DFT results

AgCuGa2O4 (P-6m2); r2SCAN (remark: signs depend on the cell's orientation); piezoelectric coefficient e22 0.01 C/m²